Computed values

Crystal; System; Method; Remark; Dissociation energy D_0 [eV]
the gas-phase dissociation Zr(iPr)(OMe)3⁺ → Zr(OMe)3 + iPr⁺; -; ωB97M-V//ωB97X-D3(BJ); not checked against measurements; 2.79
gas-phase dissociation AgCl(PMe3)⁺ → Ag(PMe3) + Cl⁺; -; ωB97M-V//ωB97X-D3(BJ); not checked against measurements; 8.95
dissociation of MoHF5⁻ into MoF5⁻ and H in the gas phase; -; ωB97M-V//ωB97X-D3(BJ); not checked against measurements; 1.54
gas-phase dissociation SiF2(OSiMe3)⁺ (rearranged) → SiF(OSiMe3) + F⁺; -; ωB97M-V//ωB97X-D3(BJ); not checked against measurements; 16.02
the gas-phase dissociation AsOBr⁻ → AsO⁻ + Br; -; ωB97M-V//ωB97X-D3(BJ); not checked against measurements; 3.31
gas-phase elimination of atomic chlorine from SbCl2⁺ yielding SbCl⁺; -; ωB97M-V//ωB97X-D3(BJ); not checked against measurements; 3.24
the gas-phase dissociation Fe(C2H4)(CO)4⁺ → Fe(CO)4 + C2H4⁺; -; ωB97M-V//ωB97X-D3(BJ); "not checked against measurements; the double hybrid and the other functionals disagree; a ground state's spin is unsure"; 4.22
dissociation of gaseous GeH(NH2)2⁺ into Ge(NH2)2 and H⁺; -; ωB97M-V//ωB97X-D3(BJ); not checked against measurements; 8.32
the gas-phase dissociation AlMe2(iPr)⁻ → AlMe(iPr)⁻ + CH3; -; ωB97M-V//ωB97X-D3(BJ); "not checked against measurements; the ion is at best metastable"; 2.53
gas-phase dissociation Ta(O)Me3⁻ → TaMe3⁻ + O; -; ωB97M-V//ωB97X-D3(BJ); "not checked against measurements; a ground state's spin is unsure"; 8.56
gas-phase dissociation AlCl(OSiMe3)⁻ → Al(OSiMe3) + Cl⁻; -; ωB97M-V//ωB97X-D3(BJ); not checked against measurements; 1.42
gas-phase dissociation Sn(CH2SiMe3)Cl3⁻ → Sn(CH2SiMe3)Cl2 + Cl⁻; -; ωB97M-V//ωB97X-D3(BJ); not checked against measurements; 1.96
reaction Mo(CO)5(N2)⁺(g) → Mo(CO)5⁺(g) + N2(g); -; ωB97M-V//ωB97X-D3(BJ); "not checked against measurements; far from the other functionals"; 0.89
dissociation of AsO2F⁻ into AsOF⁻ and O in the gas phase; -; ωB97M-V//ωB97X-D3(BJ); not checked against measurements; 4.18
the gas-phase dissociation RhMe⁺ → Rh + CH3⁺; -; ωB97M-V//ωB97X-D3(BJ); "not checked against measurements; a ground state's spin is unsure; an atom's spin-orbit lowering may be too small"; 4.50
the gas-phase dissociation Ti(vinyl)(OMe)3⁻ → Ti(vinyl)(OMe)2 + OCH3⁻; -; ωB97M-V//ωB97X-D3(BJ); not checked against measurements; 3.30
gas-phase dissociation AlMe2(OtBu)⁺ → AlMe2 + OtBu⁺ (rearranged); -; ωB97M-V//ωB97X-D3(BJ); not checked against measurements; 2.08
gas-phase dissociation Ta(O)Me3⁺ → Ta(O)Me2 + CH3⁺; -; ωB97M-V//ωB97X-D3(BJ); not checked against measurements; 3.64
gas-phase elimination of an atomic hydrogen anion from GeH(GeH3)⁻ to leave Ge(GeH3); -; ωB97M-V//ωB97X-D3(BJ); not checked against measurements; 3.66
gas-phase dissociation SiMe2(NiPr2)⁺ → SiMe(NiPr2) + CH3⁺; -; ωB97M-V//ωB97X-D3(BJ); not checked against measurements; 6.60
the gas-phase dissociation MoOCl(OMe)⁻ → MoOCl + OCH3⁻; -; ωB97M-V//ωB97X-D3(BJ); not checked against measurements; 4.19
gas-phase elimination of an atomic sulfur anion from WSCl⁻ to leave WCl; -; ωB97M-V//ωB97X-D3(BJ); "not checked against measurements; a ground state's spin is unsure"; 5.58
Bi(OH)3⁺ → OH⁺ + Bi(OH)2 (gas phase); -; ωB97M-V//ωB97X-D3(BJ); not checked against measurements; 6.37
gas-phase dissociation InMe2(dmae)⁺ → InMe(dmae) + CH3⁺; dmae: 2-dimethylaminoethoxo; ωB97M-V//ωB97X-D3(BJ); not checked against measurements; 4.76
gas-phase dissociation BMe⁺ → B⁺ + CH3; -; ωB97M-V//ωB97X-D3(BJ); not checked against measurements; 3.51
gas-phase elimination of an atomic fluorine anion from (CF3)2CO⁻ to leave CF3C(O)CF2; parent molecule: hexafluoroacetone; ωB97M-V//ωB97X-D3(BJ); not checked against measurements; 2.80
gas-phase dissociation SnH3(SMe)⁺ → SnH2(SMe)⁺ + H; -; ωB97M-V//ωB97X-D3(BJ); not checked against measurements; 1.53
gas-phase dissociation TaCl4(dmp)⁺ → TaCl3(dmp) + Cl⁺; dmp: 3-dimethylaminopropyl; ωB97M-V//ωB97X-D3(BJ); "not checked against measurements; the ion is at best metastable"; 8.45
gas-phase dissociation ZrCp2⁺ → ZrCp + Cp⁺; -; ωB97M-V//ωB97X-D3(BJ); "not checked against measurements; a ground state's spin is unsure"; 8.04
dissociation of gaseous CHBrI⁺ into CHI and Br⁺; -; ωB97M-V//ωB97X-D3(BJ); "not checked against measurements; a ground state's spin is unsure"; 6.78
gas-phase elimination of atomic bromine from HfBr2⁺ yielding HfBr⁺; -; ωB97M-V//ωB97X-D3(BJ); "not checked against measurements; spin-contaminated"; 3.88
gas-phase dissociation SiH2(C2H4)⁻ (rearranged) → SiH(C2H4)⁻ + H; -; ωB97M-V//ωB97X-D3(BJ); "not checked against measurements; the ion is at best metastable"; 1.66